DFT results

GGA-PBEsol gives As_{Si} (next to 4 C) in disilicon carbide in I-4m2 (1 in 20) a substitutional energy of 2.95 eV.

r²SCAN gives Bi_{S} (site 3 of 3) in monoclinic dicopper tin trisulfide (1 in 18) a substitutional energy of 2.29 eV.

GGA-PBEsol predicts that Lu_{La} in intermetallic LaCo2 in P6/mmm (1 in 8) has a substitutional energy of -0.31 eV.

MACE-MPA-0 (machine-learned potential) gives Lu substituting for Ca in CaCdC2O6 in R-3 (1 in 4) a substitutional energy of -0.94 eV.

LDA gives C_{O} (site 4 of 5) in monoclinic indium vanadate in C2/m (1 in 16) (remark: doubtful: it includes the strain energy of another functional's geometry) a substitutional energy of 8.06 eV.

OFR2 gives Cr_{V} in zinc vanadium oxide ZnV2O4 in I41/amd (1 in 8) (remark: doubtful: it includes the strain energy of another functional's geometry) a substitutional energy of 0.83 eV.

r2SCAN+D3(BJ) gives As substituting for Bi in YBiO3 in C2/c (1 in 8) a substitutional energy of -0.05 eV.

SevenNet-l3i5 (machine-learned potential) gives Ta_{Ti} in β-Ti3Au (1 in 24) a substitutional energy of 0.49 eV.

GGA-PBEsol predicts that Ga_{Bi} in bismuth oxytelluride in I4/mmm (1 in 10) has a substitutional energy of 0.12 eV.

r2SCAN+rVV10 gives Ge_{Ga} (site 1 of 3) in gallium aluminum nitride Ga3Al4N7 in Cm (1 in 6) a substitutional energy of 2.79 eV.

PET-OMat-S (machine-learned potential) predicts that Zn substituting for Ni (11-fold site) in CaNi6As4 in P-6m2 (1 in 18) has a substitutional energy of 0.69 eV.

r²SCAN gives Te_{P} (site 3 of 3) in indium aluminum phosphide In5AlP6 in C2 (1 in 18) (remark: doubtful) a substitutional energy of 1.21 eV.

GGA-PBEsol predicts that Pb_{Li} in rubidium lithium molybdate in Cc (1 in 4) has a substitutional energy of 4.20 eV.

PET-OMat-S (machine-learned potential) gives Pb_{Al} in intermetallic TiCo2Al2 in I4/mmm (1 in 10) a substitutional energy of 2.14 eV.

optB86b-vdW gives Pt_{Ti} in L12 TiRh3 (1 in 8) (remark: doubtful: it includes the strain energy of another functional's geometry) a substitutional energy of 2.58 eV.

PET-MAD-S 1.6 (machine-learned potential) gives Nb_{Zr} in hafnium zirconium carbide Hf2ZrC2 in R-3m (1 in 7) a substitutional energy of 0.48 eV.

SOGGA predicts that Bi substituting for Ir in Ca5Ir3O12 in P-62m (1 in 6) (remark: doubtful: it includes the strain energy of another functional's geometry) has a substitutional energy of -0.72 eV.

OFR2 predicts that Sn_{In} (site 1 of 5) in indium aluminum antimonide In5Al2Sb7 in Cm (1 in 15) (remark: doubtful: it includes the strain energy of another functional's geometry) has a substitutional energy of 0.87 eV.

r²SCAN gives Bi_{Te} (site 1 of 2) in Cd3Hg3S4Te2 in P3m1 (1 in 6) a substitutional energy of 1.26 eV.

r2SCAN+D3(BJ)-ATM gives Sr substituting for Ca in CaCuPtGe2 in I-4m2 (1 in 5) a substitutional energy of 0.07 eV.

r2SCAN+rVV10+SOC gives Cu_{Zn} (site 2 of 2) in cadmium mercury zinc selenide CdHgZn2Se4 in P1 (1 in 8) (remark: doubtful: it includes the strain energy of another functional's geometry) a substitutional energy of 1.67 eV.

HSE06 gives I_{Te} (site 3 of 3) in silicon monotelluride in P-3m1 (1 in 24) (remark: doubtful: it includes the strain energy of another functional's geometry) a substitutional energy of 0.81 eV.

PET-OMAD-S (machine-learned potential) predicts that Sr_{Ba} in BaZn2GeSi in I4mm (1 in 5) has a substitutional energy of 0.04 eV.

r²SCAN gives V substituting for Ti in TiMoGe4 in C2/m (1 in 6) a substitutional energy of 0.58 eV.

HSE06 predicts that Sn_{Ti} (site 1 of 4) in Ti8CN4 in P-4m2 (1 in 16) has a substitutional energy of 5.62 eV.

LDA gives B_{Al} (site 1 of 2) in indium aluminum arsenide InAl2As3 in Cc (1 in 12) (remark: doubtful: it includes the strain energy of another functional's geometry) a substitutional energy of 1.96 eV.

HSE06 gives Ag_{Cu} (site 1 of 4) in intermetallic Mg3YCu8 in Cm (1 in 24) (remark: doubtful: it includes the strain energy of another functional's geometry) a substitutional energy of 0.13 eV.

HSE06+D3(BJ) predicts that As_{Te} in HfVS2Te2 in P2/m (1 in 8) (remark: doubtful: it includes the strain energy of another functional's geometry) has a substitutional energy of 1.26 eV.

PET-OMAD-S+D3(BJ) (machine-learned potential) gives Sc_{Hf} in hafnium platinum silicide HfPtSi in Pnma (1 in 8) a substitutional energy of -0.25 eV.

r2SCAN+rVV10 predicts that Cl_{Te} in 2H-tungsten telluride in P63/mmc (1 in 16) has a substitutional energy of -0.16 eV.

PET-MAD-S 1.6 (machine-learned potential) gives As_{Sn} in lanthanum tin oxide La5Sn2O12 in C2/m (1 in 4) a substitutional energy of -0.20 eV.

GGA-PBEsol predicts that Sr_{Ca} in calcium disilicide in I41/amd (1 in 18) has a substitutional energy of 0.03 eV.